Computed values

- am-InGaZnO4, H atom (neighbours Zn at 1.90 Å (which has 4 O), In at 1.91 Å (4 O); nearest O at 2.70 and 2.75 Å) at an O vacancy holding one H (charge +1; as H on metal; the missing O was bonded to 1 In, 2 Ga and 1 Zn; nearest metals Zn at 2.0 Å, Ga at 2.2 Å, In at 2.3 Å, Zn at 3.3 Å and Ga at 3.4 Å): HSE06 on r2SCAN geometries (remark: such values missed their lab check, which had only other elements; a learned potential made the glass; includes a lasting rearrangement of the glass) quadrupole coupling C_Q of ²H 0.049 MHz, field-gradient asymmetry η 0.10